First-principles data

| formula | symmetry | case | theory | result |
|---|---|---|---|---|
| orthorhombic LaBi2 | Cmce | - | r2SCAN+rVV10 | ρ_calc 9.33 g cm⁻³; energy relative to competing phases 6 meV atom⁻¹; cohesive energy 3.96 eV/atom; DOS at the Fermi level 0.30 per eV per atom |
| tetragonal SrCuMg30O32 | P4/mmm | - | r2SCAN+U | K_0 162 GPa |
| Hf15N16 | Im-3m | - | r2SCAN | shear modulus G 173 GPa; Young's modulus 427 GPa |
| monoclinic ZnSc4Hf(AsO4)6 | Cm | neutral O monovacancy, O-rich | r2SCAN | E_form 2.17 eV |